Simulation summary

r2SCAN gives rhombohedral SrVO3F in R3 a volume of 14 Å³ per atom.
vdW-DF3-opt2 predicts that CuSbTeS in Pnma has a theoretical band gap of 0.6 eV.